First-principles data

Calculations on Be₂Cu₄Sn₂PS₇ [Imm2, no. 44] (pair in the close arrangement) with PBEsol+D3(BJ) (remark: doubtful: it includes the strain energy of another functional's geometry) yield an energy change ΔE on forming the pair from isolated defects of 0.140 eV.
With r2SCAN, we obtain for Mg₇AgSi₄ [Cm, no. 8] (widely separated impurity pair) (remark: doubtful) an energy change ΔE on forming the pair from isolated defects of 0.051 eV.
Calculations on Mn₄LiCo₇Si₄ [Fd3̄m, no. 227] (widely separated impurity pair) with HSEsol (remark: doubtful: it includes the strain energy of another functional's geometry) yield an energy change ΔE on forming the pair from isolated defects of -0.093 eV.
With SCAN+rVV10, we obtain for NbGa₅Se₉ [P1, no. 1] (middle one of the dopant pairs) (remark: doubtful: it includes the strain energy of another functional's geometry) an energy change ΔE on forming the pair from isolated defects of -0.009 eV.
With PBE0, we obtain for Hf₈AgAu₇In₈ [Fmm2, no. 42] (pair in the close arrangement) (remark: doubtful: it includes the strain energy of another functional's geometry) an energy change ΔE on forming the pair from isolated defects of -0.001 eV.
With optB88-vdW, we obtain for Y₇Sc₇Te₂Se₁₂ [P1, no. 1] (pair in the close arrangement) (remark: doubtful: it includes the strain energy of another functional's geometry) an energy change ΔE on forming the pair from isolated defects of -0.025 eV.
With r2SCAN+D3(BJ)-ATM+SOC, we obtain for Zn₄Ge₄SiAs₇ [C2, no. 5] (widely separated impurity pair) (remark: doubtful: it includes the strain energy of another functional's geometry) an energy change ΔE on forming the pair from isolated defects of -0.002 eV.
With r2SCAN, we obtain for ScIn5CN5 [P1] (far pair) (remark: doubtful) an energy change ΔE on forming the pair from isolated defects of -0.574 eV.
Calculations on Zn₂₅Cd₂ [P1, no. 1] (middle one of the dopant pairs) with HSE06 (remark: doubtful: it includes the strain energy of another functional's geometry) yield an energy change ΔE on forming the pair from isolated defects of 0.028 eV.
With r2SCAN+D3(BJ)+SOC, we obtain for K2Cu4Nb2TeSe7 [P1] (middle pair) (remark: doubtful: it includes the strain energy of another functional's geometry) an energy change ΔE on forming the pair from isolated defects of -0.038 eV.
Calculations on Ru4Al7Sb [P1] (middle pair) with GAM (remark: doubtful: it includes the strain energy of another functional's geometry) yield an energy change ΔE on forming the pair from isolated defects of -0.461 eV.
With AM05, we obtain for In₂B₂₅P₂₇ [Imm2, no. 44] (pair in the close arrangement) (remark: doubtful: it includes the strain energy of another functional's geometry) an energy change ΔE on forming the pair from isolated defects of -0.268 eV.